When CsCu₃S₂ (P3̄m1, no. 164) (at a temperature of 300 K) is calculated with r²SCAN+rVV10, the frequency below which phonons contribute 50% of κ_L in 100 nm grains is 41 cm^-1 and the frequency below which phonons contribute 90% of κ_L in 100 nm grains is 83 cm^-1.